Calculated properties

At the DFT (PBEsol) level, Hf3ZrN in Pm-3m (remark: without LO-TO splitting) shows a highest Γ-point phonon frequency of 494 cm⁻¹. According to r2SCAN meta-GGA, IrCu2 in C2/m (remark: without LO-TO splitting) has a highest Γ-point phonon frequency of 246 cm⁻¹.